DFT results

When the ordered Hf₀.₅Zr₀.₅(112̄0) surface (P6̄m2) (d_slab = 16.1 Å) is calculated with GGA-PBE, the vacuum work function is 3.10 eV.
We ran GGA-PBE on a neutral As-on-Ga antisite in GaAl2As3 (C2/m) (30-atom cell) and found that its electronic density of states near the Fermi level (within about 0.4 eV) is 0.416 states/eV per atom.
We ran mBJ on Sc3GaAl4N8 (R-3m) and found that its theoretical maximum bandgap in the neighbourhood of the Fermi energy is 2.320 eV and its theoretical highest occupied to lowest unoccupied eigenvalue gap is 2.320 eV.
We ran MACE-MPA-0 (machine-learned potential) on PtPd₅Si₃ (Amm2) and found that its formation enthalpy is -0.70 eV per atom.
We ran GGA-PBEsol on Tl (P63/mmc) and found that its a is 3.482 Å and its c-axis lattice parameter is 5.473 Å. Experimentally, it has a = 3.46, c = 5.52 Å (hcp, 298 K).
When P_O (site 2 of 3) in NaH₂AlCO₅ (Imma) (1-in-20 replacement) is calculated with GGA-PBE, the net magnetic moment of the simulation cell (spin only) is 1 μB and the largest atomic spin magnetic moment is 0.692 μB.
We ran SevenNet-0 (machine-learned potential) on the In₂GaAs₂Sb(010) surface (Imm2) (d_slab = 6.5 Å) and found that its surface energy per unit area is 0.46 J m⁻².
We ran WC on Nᵢ× in HfVN₂ (P3m1) (+2.4% biaxial strain in the (0001) plane, 36-atom supercell) and found that its electronic density of states near the Fermi level (within about 0.4 eV) is 0.503 states/eV per atom.
We ran r²SCAN on Sb substituting for Ge in GeSi2C2Sn (P3m1) (1 in 9) and found that its electronic density of states near the Fermi level (within about 0.4 eV) is 0.111 states/eV per atom.
When a neutral Se vacancy (site 2 of 2) in Cd2SeTe (P2) (24-atom cell, from the pure elements) is calculated with LDA, the defect formation enthalpy ΔHf is 2.74 eV.
When the (11-20) surface of NaNCO (R3m) (5.2 Å film) is calculated with LDA, the surface energy per unit area is 0.31 J m⁻².
When the LiCaMg₂(110) surface (P4/mmm) (d_slab = 7.7 Å) is calculated with GGA-PBE, the vacuum work function is 3.08 eV.